Calculated properties

formula  space group  case  theory  remark  result
cubic scandium(III) oxide  -  silicon substituting for scandium (Si_{Sc})  PBE0  -  charge-state transition level (−1/+1) referenced to the VBM 5.47 eV
Ba3W2O9  R-3m  O vacancy, site 18h at 0.16 0.84 0.56  r²SCAN with HSE06 band edges  further charges may be stable; By its imaginary polar vibration the perfect crystal would distort at 0 K, and these numbers are for the undistorted form  no. of unpaired electrons for defect charge +2 0.00; no. of unpaired electrons for defect charge +1 1; no. of unpaired electrons for defect charge 0 0.00
(010)-oriented BiYCaSrO6 surface  P-1, #2  O termination above O and Ca, from the bulk band edges  r²SCAN  -  electron affinity (EA) 3.80 eV
ordered Mg0.25Cd0.75O  P-43m, #215  oxygen vacancy (V_{O})  HSE  further charges may be stable  charge-state transition level (0/+2) referenced to the VBM 1.33 eV; charge-state transition level (0/+2) under the CBM 0.50 eV
(112)-oriented In2Au2La surface  I4/mmm, #139  Au termination above LaIn2  r²SCAN  -  average surface stress (fxx + fyy)/2 (positive in tension) 1.0 N/m
rhenium(VI) oxytetrafluoride (ReOF4)  C2/c, #15  (20-1) facet, F termination above OF, from the bulk band edges  HSE  -  electron affinity (EA) 5.28 eV
Sr4Bi2O9  P21/c  Cr on Bi's site, site 4e at 0.33 0.51 0.84, in equilibrium with the phases into which the crystal would decompose  r²SCAN with HSE06 band edges  further charges may be stable  charge-state +1 formation energy (EF at the VB maximum) -1.00 eV; charge-state 0 formation energy (EF at the VB maximum) 0.49 eV
(010)-oriented Ag2TeSeS2 surface  Cc, #9  S termination above Ag  r²SCAN+rVV10  -  out-of-plane displacement of outer sulfur atoms (positive away from the slab centre) -0.06 angstrom
ordered W0.5Mo0.5Se2  Cmm2, #35  -  r²SCAN+rVV10 with HSE06 band edges  only lower bounds  p-type pinning energy E_pin(p) − E_VBM -1.44 eV; depth of the n-type pinning level below EC -0.80 eV
ordered InSb0.75As0.25  P-43m, #215  interchange of one As atom and one Sb atom, charge: 0  r²SCAN+rVV10  -  formation energy of a pair of neighbouring anti-site defects -0.12 eV
(0001)-oriented beta-hafnium chloronitride surface  -  Cl termination above Hf, from the bulk band edges  r²SCAN+rVV10  -  electron affinity (EA) 4.30 eV
ErTiGe  P4/nmm  (100) surface, ending in ErTiGe over ErTiGe  r²SCAN  4f moments left out  local moment on the titanium atoms nearest the surface 0.88 μB
calcium monoaluminate (CaAl2O4)  P21/c, #14  interstitial aluminum (Al_{i})  r²SCAN with HSE06 band edges  further charges may be stable  charge-state transition level (+1/+3) referenced to the VBM 4.65 eV; charge-state transition level (+1/+3) under the CBM 1.61 eV
Al4SiC4  P63mc  Al and Si on each other's sites, charge: 0  r²SCAN  -  formation energy of a pair of neighbouring anti-site defects -0.82 eV
pyrochlore Sc2Si2O7  Fd-3m  Si vacancy  HSE  -  charge-state transition level (0/+2) referenced to the VBM 1.15 eV; charge-state transition level (0/+2) under the CBM 4.52 eV; charge-state transition level (−4/0) referenced to the VBM 2.17 eV; charge-state transition level (−4/0) under the CBM 3.51 eV
(001)-oriented AlGa2Sb3 surface  I-4m2, #119  a half layer of Ga termination above Sb and Ga, from the bulk band edges  HSE  -  electron affinity (EA) 3.50 eV
(110)-oriented C15 Ir2La surface  -  LaIr termination above Ir  r²SCAN  -  work function φ 2.93 eV
gallia (Ga2O3)  -  interstitial platinum diffusion, β-phase, neutral charge state  HSE  this method missed its lab check  [0 1 0] migration barrier 0.92 eV
Ag3PdF7  Cm  (100) surface, ending in 2 F over F  r²SCAN  -  mean specific surface energy 0.24 J/m²; mean tensile surface stress averaged over in-plane directions 0.6 N/m
LaTlGeSe4  Pbca, #61  germanium on the lanthanum site (Ge_{La})  r²SCAN+rVV10 with HSE06 band edges  further charges may be stable  charge-state transition level (−1/+1) referenced to the VBM 0.26 eV; charge-state transition level (−1/+1) under the CBM 1.73 eV
(100)-oriented NiVSi surface  Pnma, #62  V termination above Ni  r²SCAN  -  surface energy σ 2.72 J/m²
neodymium tetraboride (NdB4)  P4/mbm, #127  (100) facet, NdB termination above B  r²SCAN  -  out-of-plane displacement of outer boron atoms (positive away from the slab centre) 0.00 angstrom; out-of-plane displacement of outer neodymium atoms (positive away from the slab centre) 0.03 angstrom
(001)-oriented triclinic Mo6EuS8 surface  -  a half layer of Eu termination above S  r²SCAN  -  local moment on the europium atoms nearest the surface 6.60 μB
(100)-oriented CaBiO5P surface  P-1, #2  BiO2 termination above O, from the bulk band edges  HSE  -  electron affinity (EA) 1.68 eV
geikielite (magnesium metatitanate)  R-3, #148  promethium substituting for magnesium (Pm_{Mg})  HSE  further charges may be stable; 4f levels left out  charge-state transition level (0/+1) referenced to the VBM 4.37 eV; charge-state transition level (0/+1) under the CBM 0.94 eV
Zn5SeS4  I-4m2  (001) surface, ending in half a plane of Zn over S, Zn and Se, from the bulk band edges  HSE  -  ionization potential 6.11 eV
(0001)-oriented IrMg3 surface  P63cm, #185  3 Mg termination above 2 Mg  r²SCAN  -  work function φ 3.30 eV
(10-10)-oriented GaMgNd surface  P-62m, #189  GaMgNd termination above Mg  r²SCAN  -  work function φ 3.21 eV
(100)-oriented CoZnSr3O6 surface  C2/c, #15  O termination above Sr, from the bulk band edges  r²SCAN+U  -  ionization potential 5.40 eV
(10-1)-oriented C30H28Co2N6O10 surface  P-1, #2  H (out of C3H3) termination above O (out of CNO), a half layer of H, H, O, H (out of CH), N (out of CNO), O (out of C2O), CoH (out of CoHN2), CH (out of C3H3), C2O (out of C2H3O), 2 C, CH (out of CH2) and C, from the bulk band edges  HSE  -  ionization potential 5.42 eV
(001)-oriented Ga2Sc surface  Cmmm, #65  Sc2Ga termination above 3 Ga and, on the other side, 3 Ga termination above Sc2Ga  r²SCAN  -  mean specific surface energy 1.50 J/m²; mean tensile surface stress averaged over in-plane directions 0.6 N/m
Zr3N4  Pnma  (101) surface, ending in ZrN over N, from the bulk band edges  HSE  -  ionization potential 5.13 eV